DFT results

With r2SCAN meta-GGA, we obtain for Pd5Zn3 in Cmmm a lattice constant a of 6.848 Å, a lattice constant b of 8.221 Å, a lattice constant c of 4.073 Å, a density of 10.55 g/cm³, a mean distance to the nearest neighbour of 2.620 Å and a shortest distance from Pd to its first shell of neighbours of 2.539 Å.

With r2SCAN meta-GGA, we obtain for Mo5Cu2 in C2/m a lattice constant a of 13.04 Å, a lattice constant b of 2.585 Å, a lattice constant c of 6.763 Å, a density of 9.762 g/cm³, a mean distance to the nearest neighbour of 2.585 Å and a β of the conventional cell of 115.1 °.